Computed values

the bimolecular gas-phase addition step NH3 + WO2Cl2 → WO(NH2)(OH)Cl2 was studied in PBE0-D3(BJ)//ωB97X-D3(BJ) (remark: not checked against measurements), where its enthalpy of activation at 298 K (singlet pathway, from separated reactants) equals 59.0 kJ mol⁻¹.
Within DFT (LDA), Hf-doped layered hexagonal AlN with charge-compensating cation vacancies (Hf on 18.8%, vacancies on 6.25% of cation sites), layers held flat (zero stress, one Al36Hf9N48 special quasirandom structure (SQS)) (remark: not checked against measurements) is found to have a lattice parameter a of 3.362 Å and a c of 4.230 Å.
Within r2SCAN+rVV10, wurtzite Al0.67Sc0.33N with B on 16.7% of the cation sites ((0001) film at -1% biaxial strain, one quasi-random Al24Sc16B8N48 cell) is found to have a mean qB(Al) of 2.49 e, a mean qB(Sc) of 1.88 e, a mean qB(B) of 2.24 e and a mean qB(N) of -2.25 e.
Within DFT (r2SCAN), a suspended (110)-oriented film, 1.14 nm in thickness, of WSi2 in I4/mmm (5-monolayer film, J ∥ [1-1-1], 300 K) (remark: not checked against measurements) is found to have a ballistic conductance divided by width (Gb/W) of 5.90 G₀/nm, a ballistic electrical conductance divided by cross-section area of 0.402 ×10¹⁵ S/m², a (G_bal/A)/(G_bal/A)_bulk of 2.64 and a conductivity normalised by its bulk value at the same constant τ of 1.35.